Computed values

| Crystal | Symmetry | Method | Result |
|---|---|---|---|
| FK₂O₃RbTe | Cm, #8 | r²SCAN | ΔH_f -1.95 eV atom⁻¹ |
| TaSeI | P63mc | r²SCAN+rVV10 | crystallographic density D_x 8.80 g/cc; energy relative to the most stable decomposition products 129 meV per atom; E_coh per atom 4.80 eV atom⁻¹ |
| radium tin telluride Ra₃Sn₂Te₂ | R3̄m, #166 | vdW-DF3-opt2 | ΔH_f -1.20 eV atom⁻¹ |
| TiSnO3Te | R-3 | r²SCAN | crystallographic density D_x 4.37 g/cc; E_coh per atom 5.10 eV atom⁻¹; density of states at the Fermi level 0.316 per eV per atom |